DFT results

| Compound | Space group | Theory | Shear modulus (VRH average) [GPa] | E_Hill [GPa] |
|---|---|---|---|---|
| monoclinic SiCO4 | Cc | MACE-MPA-0 (machine-learned potential) | 48.89 | 116.0 |